Task: estimate the RPBE result for a (100)-oriented surface of K2PtH4 (I4/mmm) (d_slab = 14.2 Å) (remark: doubtful: it includes the strain energy of another functional's geometry).
Answer: surface energy per unit area 0.20 J m-2

Q: What does revPBE give for the (001) surface of NbIrSi (Pnma) (14.5 Å film) (remark: doubtful: it includes the strain energy of another functional's geometry)?
A: The surface energy per unit area is 2.81 J m-2.

Q: What does PET-OMAD-S (machine-learned potential) give for the (100) surface of TiW3 (C2/m) (8.9 Å film)?
A: The surface energy per unit area is 3.16 J m-2.

Q: What does PET-OMat-S (machine-learned potential) give for a (010)-oriented surface of CsRbLu2Se4 (C2/m) (d_slab = 8.4 Å)?
A: The surface energy per unit area is 0.37 J m-2.